Simulation summary

Within DFT (r2SCAN), barium calcium neptunium oxide (Ba2CaNpO6) in P2_1/c is found to have an electron effective mass m* along a direction tilted 17° from the reciprocal axis a* of 10 m0, an electron effective mass me* at 17° from c of 14 m0 and an electron effective mass along [010] of 15 m0. Within r2SCAN+rVV10, rubidium sodium cadmium bromide (Rb3Na3CdBr8) in R-3m is found to have an effective mass of conduction electrons within the a–b plane of 0.46 m0 and an electron effective mass along the c axis of 0.52 m0. Na2MnZr2Te6 in C2/m was studied in r2SCAN+rVV10, where its electron effective mass m* along a direction tilted 5° from the reciprocal axis a* equals 0.62 m0, its electron effective mass along [010] equals 0.64 m0 and its electron effective mass me* at 5° from c equals 2.4 m0. Within DFT (r2SCAN), zinc manganese selenide (Zn4MnSe5) in R3m is found to have an effective mass of conduction electrons within the a–b plane of 0.15 m0 and an electron effective mass along the c axis of 0.19 m0. Within r2SCAN+rVV10, C16H12CdN6S4 in P2_1/c is found to have an electron m* (∥ a) of 3.0 m0. Within DFT (r2SCAN), francium nickel hydride (Fr2NiH4) in P4_2/mnm is found to have an effective mass of conduction electrons within the a–b plane of 3.0 m0 and an electron effective mass along the c axis of 0.88 m0. C11H10Cl2N2 in Cc was studied in r2SCAN+rVV10, where its electron effective mass me* at 2° from c equals 20 m0 and its electron effective mass m* along a direction tilted 2° from the reciprocal axis a* equals 30 m0. C17H15CdNO6 in C2/c was studied in r2SCAN+rVV10, where its electron effective mass along the c axis equals 10 m0. Within r2SCAN+rVV10, cesium barium protactinium selenide (Cs2BaPaSe4) in P2/m is found to have an electron effective mass along [010] of 3.1 m0, an electron effective mass along a direction 4° from [101] of 3.2 m0 and an electron effective mass along a direction 2° from [10−1] of 9.8 m0. cadmium nickel plutonium oxide (CdNiPuO6) in C2/c was studied in r2SCAN+U, where its electron effective mass along [010] equals 4.4 m0 and its electron effective mass m* along a direction tilted 2° from the reciprocal axis a* equals 12 m0. C10H10O3 in P-1 was studied in r2SCAN+rVV10, where its electron effective mass m* along a direction tilted 33° from the reciprocal axis a* equals 1.9 m0, its electron effective mass along a direction 26° from [1−1−1] equals 5.8 m0 and its electron effective mass me* at 18° from c equals 15 m0. Within DFT (r2SCAN), NdAgP4O12 in P2_1/c is found to have an electron m* (∥ a) of 0.60 m0, an electron effective mass along [010] of 0.65 m0 and an electron effective mass perpendicular to the ab plane of 0.65 m0. bismuth mercury indium sulfide (BiHgInS4) in Imma was studied in r2SCAN+rVV10, where its electron m* (∥ a) equals 0.17 m0, its electron effective mass along [010] equals 0.30 m0 and its electron effective mass along the c axis equals 0.38 m0. Within r2SCAN+rVV10, Rb2TiIBr5 in I4mm is found to have an effective mass of conduction electrons within the a–b plane of 3.3 m0 and an electron effective mass along the c axis of 1.9 m0. Within DFT (r2SCAN), strontium arsenate in R-3m is found to have an effective mass of conduction electrons within the a–b plane of 0.43 m0 and an electron effective mass along the c axis of 0.44 m0. melilite-type Pr2Be2GeO7 was studied in DFT (r2SCAN), where its effective mass of conduction electrons within the a–b plane equals 0.49 m0 and its electron effective mass along the c axis equals 0.70 m0. Within r2SCAN+U, praseodymium molybdenum oxide (PrMoO4) in C2/c is found to have a me* at 15° from the ab-plane normal of 0.77 m0, an electron effective mass along [010] of 1.2 m0 and an electron m* at 15° relative to the a axis of 1.9 m0. Within DFT (r2SCAN), Sr2DyCu2GaO7 in Ima2 is found to have an electron effective mass along the c axis of 0.70 m0, an electron effective mass along [010] of 0.70 m0 and an electron m* (∥ a) of 44 m0. Within DFT (r2SCAN), lithium lead cadmium oxide (Li2PbCdO4) in I-42m is found to have an effective mass of conduction electrons within the a–b plane of 0.26 m0 and an electron effective mass along the c axis of 0.27 m0. LiAl(NH2)4 in P21/c was studied in r2SCAN+rVV10, where its me* at 14° from the ab-plane normal equals 0.53 m0 and its effective mass of electrons in the plane perpendicular to that direction equals 0.49 m0. Within DFT (r2SCAN), Li2Ca2Si5O13 in P-1 is found to have an electron m* at 12° relative to the a axis of 0.51 m0, an electron effective mass at 14° from the normal to the ac plane of 0.54 m0 and a me* at 7° from the ab-plane normal of 0.57 m0. defect chalcopyrite cadmium aluminum selenide was studied in r2SCAN+rVV10, where its effective mass of conduction electrons within the a–b plane equals 0.19 m0 and its electron effective mass along the c axis equals 0.33 m0. Within r2SCAN+rVV10, La2Se3 in P21/m is found to have an electron effective mass along [010] of 0.44 m0, an electron effective mass me* at 12° from c of 0.49 m0 and an electron effective mass m* along a direction tilted 12° from the reciprocal axis a* of 1.1 m0. Cs3Tl(SeO3)2 in P-3m1 was studied in DFT (r2SCAN), where its effective mass of conduction electrons within the a–b plane equals 0.67 m0 and its electron effective mass along the c axis equals 0.88 m0. K3VO3S in P2_1/m was studied in DFT (r2SCAN), where its electron effective mass along [010] equals 4.5 m0, its electron m* at 12° relative to the a axis equals 7.1 m0 and its me* at 12° from the ab-plane normal equals 11 m0. Within DFT (r2SCAN), sodium protactinium titanium sulfide (Na3PaTi2S6) in C2/m is found to have an electron effective mass along [010] of 3.8 m0, an electron m* at 12° relative to the a axis of 4.7 m0 and a me* at 12° from the ab-plane normal of 14 m0. Within r2SCAN+U, BaInMoF6 in P-3 is found to have an effective mass of conduction electrons within the a–b plane of 3.0 m0 and an electron effective mass along the c axis of 0.32 m0. Within r2SCAN+rVV10, C9H9Br3 in P-1 is found to have an electron effective mass at 13° from the normal to the ac plane of 0.40 m0, an electron effective mass me* at 2° from c of 0.41 m0 and an electron effective mass m* along a direction tilted 2° from the reciprocal axis a* of 8.5 m0. C5H8O3 in C2/c was studied in r2SCAN+rVV10, where its electron effective mass me* at 2° from c equals 2.1 m0, its electron effective mass along [010] equals 6.1 m0 and its electron effective mass m* along a direction tilted 2° from the reciprocal axis a* equals 8.0 m0. sodium manganese indium fluoride (NaMnInF6) in P4_2nm was studied in r2SCAN+U, where its effective mass of conduction electrons within the a–b plane equals 0.60 m0 and its electron effective mass along the c axis equals 0.56 m0. NaHIBr in Cm was studied in r2SCAN+rVV10, where its electron effective mass along the c axis equals 0.15 m0, its electron effective mass along [010] equals 2.9 m0 and its me* (⊥ bc) equals 7.4 m0. Within DFT (r2SCAN), ZnInON in Pca2_1 is found to have an electron effective mass along the c axis of 0.084 m0, an electron m* (∥ a) of 0.092 m0 and an electron effective mass along [010] of 0.11 m0.